DFT results

r2SCAN+rVV10 run on NiCo4Fe3B4 [Cmm2], Mn on the Fe site (next to 4 B, 8 Co, 1 Fe and 2 Ni), 1/9 substitution (remark: doubtful: it includes the strain energy of another functional's geometry) finished: ΔE_sub = -0.27 eV